Mo5Pt4 (I4/mmm) by MEAM (force field) -> shear modulus (Hill average) 97.30 GPa, Young's modulus (Hill average) 261.4 GPa, elastic constant C11 436.6 GPa, elastic constant C12 153.8 GPa, elastic constant C13 244.0 GPa, elastic constant C33 343.9 GPa
SnPt2Se6 (P-31m) by rev-vdW-DF2 -> shear modulus (Hill average) 15.61 GPa, Young's modulus (Hill average) 40.19 GPa, elastic constant C11 123.5 GPa, elastic constant C12 36.03 GPa, elastic constant C13 16.66 GPa, elastic constant C33 18.01 GPa